Calculated properties

Compound & Case & Functional & Remark & Result \\
\hline
amorphous SiO2 with 4.1 OH per nm² & C atom (in a molecule with no bond to the surface; bonded to 3 H and C; one of 2 alike) of intact adsorbed acetone, coverage 0.69 per nm² & r2SCAN ΔSCF on r2SCAN+rVV10 geometries & its lab check passed, but had no case like this; one small patch, and a learned potential made the glass; the surface is metastable, as it has a lower form; at best metastable, as a reacted form is lower & C 1s XPS binding energy referred to the vacuum level of the surface before adsorption and calibrated to a single measured peak 291.05 eV \\
non-crystalline InGaZnO$_4$ formed by cooling at 270 kelvin per picosecond & O atom (bonded to 2 In and 2 Zn; 2.69 Å from the defect) at an O vacancy holding one H (charge -1; as H on metal; the missing O was bonded to 1 In, 1 Ga and 2 Zn; nearest metals Zn at 1.7 Å, Zn at 1.8 Å, Ga at 1.8 Å, In at 2.6 Å and Zn at 3.3 Å) & HSE06 on r2SCAN geometries & such values missed their lab check; a learned potential made the glass; it may ionize in a larger cell; metals trap two of the electrons, and in HSE06 such forms are almost never as stable as charge +1 & ¹⁷O NMR quadrupolar coupling parameter C_Q 3.04 MHz \\